Calculated properties

GW (G₀W₀@PBEsol) predicts that Al1 In1 N4 Sc2 (I-4m2) (biaxially strained by +1.6% in the (100) plane) has a calculated energy band gap of 2.69 eV.
GGA-PBE predicts that As12 Fe6 La6 P5 (Fmm2) has a net magnetization of 0.00 μB/atom.
revPBE gives PdIn2Zn (Pmm2) a mean density of states in a window of roughly ±0.2 eV centred on EF of 0.339 states/eV per atom and a mean Fermi speed of 8.470 10⁵ m/s.
r²SCAN predicts that Ca3 Se1 Si1 (Imma) (biaxially strained by -2% in the (001) plane) has a volume of 30.2 Å³ per atom.
GGA-PBE gives ordered Al0.5In1.5O3 (R3) (biaxially strained by -1% in the (10-10) plane) a calculated lowest direct band-gap energy E_dir of 1.719 eV.
PBE+D3(BJ) gives S2 Se2 W1 Zr1 (Pm) an average distance from the Zr site to its 6 nearest neighbors of 2.617 angstrom.
SevenNet-l3i5 (machine-learned potential) predicts that K1 O6 Sc1 Zr2 (P4/mmm) has a formation energy of -2.78 eV/atom.
PBEsol+D3 predicts that thiogallate-type cadmium thioaluminate (biaxially strained by +1.2% in the (110) plane) (remark: doubtful) has a directional harmonic mean hole mass ⟨1/mh*⟩⁻¹ of 1.508 m₀.
PBE0@PBE gives Br1 Cl1 I4 Rb2 Sn1 (I4mm) (constrained to the Cs2SnBrClI4 lattice) a calculated energy band gap of 1.98 eV.
revTPSS gives Nb1 Si2 Zr1 (Pmc2_1) (remark: doubtful: it includes the strain energy of another functional's geometry) a formation energy of -0.86 eV/atom.
optB88-vdW predicts that S4 Se3 Zn7 (R3m) has a calculated lowest direct band-gap energy E_dir of 1.358 eV.
GGA-PBE gives O6 Sn1 Sr2 Zr1 (Pmm2) an electron band mass of 0.31 m₀.